Computed values

When monolayer SnSSe on monolayer HfSe2, Se-Sn-S from the bottom, in the stacking halfway between AbC AbC and AbC BcA (sites lettered from the bottom, anions in capitals, strained to a common lattice) is calculated with HSE06-D3(BJ) on r2SCAN+rVV10 geometries (remark: not checked against measurements; sensitive to the layer spacing, which this method didn't relax), the energy relative to AbC AbC stacking is 33.59 meV per unit cell.
We ran r2SCAN+rVV10 on an Al atom (in AlCl2; bonded to 2 Cl, and to Si of the surface) of the adsorbed product of the step Si-H* + AlCl3 → Si-AlCl2* + HCl on Si0.5Ge0.5(100)-(2×1) with the dangling bond of every dimer atom saturated by one H (coverage 0.82 per nm²) (remark: one random arrangement of the alloy; the product may have lower forms) and found that its shortest bond length Al-Cl is 2.09 Å, its longest bond length Al-Cl is 2.10 Å, its bond length Al-Si (to the surface) is 2.40 Å and its height above the adsorbate-free surface's top heavy atom is 2.1 Å.
We ran r2SCAN ΔSCF on r2SCAN+rVV10 geometries on a surface Si atom (bonded to 3 Co and 3 Si, and to Sn of the adsorbate; 0.1 Å below the adsorbate-free surface's top heavy atom) beside intact adsorbed SnCl4 on (111)-oriented CoSi2 with a bare surface ending in the atomic planes Si, Co, Si (coverage 0.91 per nm²) (remark: its lab check passed, but had no case like this; partly dissociated, with a bond stretched by over 18%; at best metastable, as a reacted form is lower) and found that its core-level Si 2p3/2 binding energy (from the Fermi level, calibrated to one measured line) is 99.15 eV, its core-level Si 2p3/2 binding-energy shift (relative to the substrate's own line) is -0.24 eV, its initial-state part of the Si 2p3/2 shift (relative to the substrate's own line) is -0.13 eV and its final-state (screening) part of the Si 2p3/2 shift (relative to the substrate's own line) is -0.11 eV.
When an I atom (bonded to Hf, and to Ti of the surface; one of 3 alike) of intact adsorbed HfI4 on clean (101)-oriented anatase-type TiO2 surface (coverage 0.86 per nm²) is calculated with PBEsol ΔSCF on r2SCAN+rVV10 geometries (remark: its lab check passed, but had no case like this), the core-level I 3d5/2 binding energy (from the vacuum level of the adsorbate-free surface, calibrated to one measured line) is 624.48 eV.
When Zr-site Nb complexed with a H interstitial (Nb_Zr–H_i) in monoclinic ZrO2 in P2_1/c (charge +1, C1 symmetry, local vibrational mode: the highest of 2, mainly a stretch of O-H) is calculated with DFT (r2SCAN), the harmonic wavenumber is 3479 cm-1, the harmonic wavenumber (D in place of the defect's H) is 2530 cm-1 and the harmonic wavenumber (¹⁸O in place of ¹⁶O at an O 0.98 Å from the defect's H) is 3468 cm-1.
We ran rev-vdW-DF2//r2SCAN+rVV10 on the reaction O-WF5* + H2O → O-WF4(OH)* + HF (co-reactant's ligand exchange; following O-H* + WF6 → O-WF5* + HF; the grafted W is bonded to one O of the surface) on hydroxylated α-Al2O3(0001) slab carrying 15.3 bridging OH groups per square nanometre (1.37 nm² cell) (remark: not checked against measurements; other bonds change too) and found that its reaction energy (from the separated reactants to the separated products) is -0.06 eV, its reaction energy (from the separated reactants to the adsorbed products, before desorption) is -0.76 eV and its desorption energy of the gaseous product is 0.70 eV.
When the reaction 1/2 F2(g) → F(surface) on initially bare 4H-SiC(11-20) after adsorption of 1.9 F per nm² (1.07 nm² cell) is calculated with r2SCAN+rVV10 (remark: this method missed its lab check on metals), the mean reaction energy (from zero up to this coverage) is -4.78 eV.
We ran PBEsol ΔSCF on r2SCAN geometries on an O atom (bonded to 1 Nb at 1.98 Å and 3 Ru at 2.14 to 2.20 Å; bonded to the added Nb; 1.5 Å outside the electrode's outer plane) at Nb on Si's site (2.5 Å into the amorphous SiO2 from the electrode's outer plane) in a stack of amorphous SiO2 sandwiched between Ru(0001) electrodes with 1.1 additional O atoms/nm² (remark: atoms' shifts narrowly missed their lab check; one small model of the interface; the oxide's binding energies are probably too high) and found that its core-level O 1s binding energy (from the Fermi level, calibrated to one measured line) is 530.73 eV.
We ran DFT (r2SCAN) on BP in F-43m (in shear on (111) along [1-10], other stresses relaxed) (remark: on a k-mesh that may miss the band edges) and found that its calculated band gap (at 38.5% shear strain) is 0.00 eV.
When interstitial B diffusion in Ta in P4_2/mnm (in the fastest direction, within the (001) plane) is calculated with r2SCAN + harmonic transition-state theory (remark: this method missed its lab check on diffusivities), the log10 of the diffusivity in m²/s (100 °C) is -20.4, the log10 of the diffusivity in m²/s (400 °C) is -13.8, the log10 of the diffusivity in m²/s (800 °C) is -10.7, the activation energy of diffusion (Arrhenius slope at 400 °C) is 1.09 eV and the log10 of the diffusion prefactor D0 in m²/s (400 °C) is -5.6.
We ran DFT (r2SCAN) on RuSi in Pm-3m (in compression along [110], other stresses relaxed) (remark: run without spin, though a magnetic state lies lower at the highest stress; past the first instability in r2SCAN) and found that its true compressive stress (at 10% compressive strain) is 37.8 GPa, its true compressive stress (at 12% compressive strain) is 42.3 GPa, its true compressive stress (at 12.9% compressive strain) is 42.5 GPa, its true compressive stress (at 14% compressive strain) is 42.2 GPa and its true compressive stress (at 16% compressive strain) is 38.2 GPa.
When the reaction RhCp(CO)2* → RhCp(CO)* + CO* on Rh(211) precovered with 7.9 O per nm² (1.78 nm² cell) is calculated with r2SCAN+rVV10//rev-vdW-DF2 (remark: the same calculation in rev-vdW-DF2 missed its lab check on clean surfaces' barriers; the layer rearranges into a higher form than its reference, and a lower one may exist; an adsorbate's ring lies on the surface, and has nearly left its metal; the barrier may be too high, as the path starts above the reactants' lowest state; the slab's lower magnetic state isn't used), the activation barrier from the adsorbed reactant is 0.64 eV.
We ran rev-vdW-DF2//r2SCAN+rVV10 on the reaction 1/2 Cl2(g) → Cl(surface) on initially unpassivated, dimerized diamond (100) in the symmetric (2×1) structure, after adsorbing 2.0 chlorine atoms per nm² (1.01 nm² cell) (remark: r2SCAN+rVV10 missed its lab check on metals; r2SCAN+rVV10's magnetism here may be an artefact) and found that its mean reaction energy (from zero up to this coverage) is -2.13 eV.
We ran DFT-PBEsol on the band of the free O-H stretch of hydrogen-bonded OH2 bonded to Y (one mode per cell) at the reacting site before the step Y-O-H* + HfCl4 → Y-O-HfCl3* + HCl (earlier: YCp3 binds at O-H and loses Cp as CpH, then H2O replaces the grafted group's Cp with OH, releasing CpH (twice)) on hydroxylated α-cristobalite SiO2(101) (single silanols, 4.9 OH/nm²) (1.6 nm² cell) (remark: one OH had gained or lost an atom beforehand, which the equation doesn't show) and found that its mean length of the stretching bonds is 0.973 Å.
When cleavage through a sheet of Re on Mo sites in the (100) plane of Mo in Im-3m (2.52 Re per nm² or 1 per 4 primitive cells of the plane, neutral cell, cut between atomic planes 1.58 Å apart) is calculated with PBEsol on rescaled r2SCAN geometries (remark: not checked against measurements; may be of another magnetic state), the change in the rigid work of separation per Re atom (from the pure crystal's) is 0.12 eV, the peak traction (in rigid separation, estimated at r2SCAN's peak opening) is 42.9 GPa and the relative change in the peak traction (from the pure crystal's, estimated at r2SCAN's peak opening) is 1.7 %.
We ran DD-r2SCAN on Hf-site Al complexed with Hf-site Ta (AlHf–TaHf) in baddeleyite-type HfO2 (in its lowest form at each charge) (remark: not checked against measurements) and found that its relaxation volume (charge -1, Fermi level at the valence band top) is -4.3 Å³ and its relaxation volume (charge -1, Fermi level at the conduction band bottom) is -5.5 Å³.
When the transition state of the gas-phase protolysis Hf(CH3O)4 + CH3SH → Hf(CH3O)3(CH3S) + CH3OH (singlet path) is calculated with ωB97X-D3(BJ), the Hf-O distance (breaking bond) is 2.12 Å, the Hf-O Mayer bond order (breaking bond) is 0.58, the H-S distance (breaking bond) is 1.60 Å, the H-S Mayer bond order (breaking bond) is 0.57, the Hf-S distance (forming bond) is 2.75 Å and the Hf-S Mayer bond order (forming bond) is 0.47.
We ran r2SCAN+rVV10//rev-vdW-DF2 on the reaction SiH4* → SiH3* + H* on Ni/Si-terminated NiSi(111) precovered with 1.3 iPr-amd per nm² (1.54 nm² cell, iPr-amd: N,N'-diisopropylacetamidinate) (remark: the same calculation in rev-vdW-DF2 missed its lab check on clean surfaces' barriers; no saddle was found on the path; the clean surface's cell may differ in width; the clean surface's value is doubtful; it binds differently on the clean surface; the top lies below the separated reactants or products) and found that its energy of the proposed path's top less that on the clean surface, both relative to the gas is -0.39 eV.
We ran DFT (r2SCAN) on a Zn atom (with a share of the trapped electrons; neighbours O at 1.95 and 1.96 Å; nearest metal In at 2.72 Å; 1.53 Å from the defect) at an O vacancy with one H 3.5 Å away (charge -1; as H on metal; the missing O was bonded to 1 In and 3 Zn; the metals nearest to the vacant site are Zn at 1.5 Å, Zn at 2.0 Å, Zn at 2.1 Å, In at 2.1 Å and In at 3.5 Å) in amorphous indium-zinc oxide (1:3 In:Zn) (remark: not checked against measurements; a learned potential made the glass; it may ionize in a larger cell; metals trap two of the electrons, and in HSE06 such forms are almost never as stable as charge +1; without the cell's charged background, about 0.2 eV higher per unit of positive charge; with the core hole its sign may differ) and found that its initial-state Zn 1s binding-energy shift (relative to its element's mean in the defect-free film) is 1.14 eV and its initial-state Zn 1s binding-energy shift (relative to the same atom without the defect) is 0.50 eV.
We ran LAK on r2SCAN geometries on an O atom (bonded to 1 In, 1 Ga and 2 Zn; 2.90 Å from the defect) at two interstitial H from a split H2 (charge 0; as one H on metal and a hydroxyl; the metals nearest to either H are Zn at 1.7 Å, Zn at 1.8 Å, Ga at 2.3 Å, Zn at 2.5 Å and In at 2.7 Å) in a-In–Ga–Zn–O with cation ratio In:Ga:Zn = 1:3:6 (remark: such values missed their lab check; a learned potential made the glass) and found that its quadrupole coupling C_Q of ¹⁷O is -2.48 MHz.
We ran DD-PBE0 on HSE06 geometries on Al-site K (KAl) in w-AlN (charge +1, spin 3/2, about C3v symmetry, nucleus: N with 3 Al at 1.89 to 1.91 Å and 1 K at 2.33 Å, with the most spin, mean of 3 alike) (remark: a state with opposed spins is lower; the ground state is unsure) and found that its isotropic ¹⁴N hyperfine coupling a is 7.54 MHz, its axial ¹⁴N hyperfine coupling b (A∥ = a + 2b) is 12.7 MHz, its quadrupole coupling eQVzz/h of ¹⁴N is 5.32 MHz and its net spin on the atom (in its Voronoi cell) is 0.802 electrons.
We ran optB88-vdW on rev-vdW-DF2 geometries on an ordered monolayer of the phosphonic acid C2H7O3P (R-PO(OH)2 → RPO3H* + ½ H2, R = ethyl) on clean Pt(111) (3.75 molecules per nm², 1 per cell) (remark: not checked against measurements; noisy by about 0.05 eV) and found that its work function of the uncoated surface is 6.00 eV.
When the second transition state in the aqueous cleavage of the Si-Si bond of SiF3-SiH3 (a cluster model of silicon) by water (helped by H3PO4) (3 further explicit waters, etchant at 1 mol/L, associative path; at this point: Si-Si breaks and 2 H transfers) is calculated with B3LYP-D4/C-PCM, the Si-Si distance (bond to the leaving group) is 3.158 Å and the magnitude of the imaginary frequency is 177 cm-1.
When the removal of one surface atom as H2O(g) on otherwise bare amorphous InGaZnO4 slab carrying 6.0 adsorbed HCl per nm² (1.16 nm² cell) is calculated with r2SCAN+rVV10 (remark: not checked against measurements; a rebuilt layer, which a real surface needn't reach; an upper bound; one patch of a glass that a learned potential made), the removal energy (at the easiest site found, with any ligands taken from the surface) is 0.82 eV.